First-principles data

CoGeMn (space group P-62m, No. 189)
functional: DFT-r2SCAN
electrons per atom (filled shells, Ge 4p): 3.1
band centre from the Fermi level (filled shells, Ge 4p): -4.18 eV

Cu2LaScSi2 (space group P-3m1, No. 164)
functional: DFT-HSE06
calculated band gap: 0.00 eV